Within GGA-PBEsol, Cr on B's site in zinc-blende BP (F-43m) (neutral, 3 unpaired electrons) (remark: rough, as its electronic state depends on the k-points; sensitive to a small gap between the defect's levels) is found to have an on-site force constant of Cr along the softest direction of 15.8 eV/Å², an intermediate principal value of the onsite force-constant tensor Φii of the chromium atom of 15.8 eV/Å² and an on-site force constant of Cr along the stiffest direction of 22.0 eV/Å².